Computed values

Task: estimate the hybrid DFT (HSE06) result for SnCd4S3Se2 [Imm2].
Answer: volume 22.1 Å³/atom

Task: estimate the DFT (LDA) result for tetradymite-type Sb2SeTe2 [R-3m] (at 4 gigapascals).
Answer: lowest optical phonon frequency at Γ (imaginary shown as negative) 59.59 cm^-1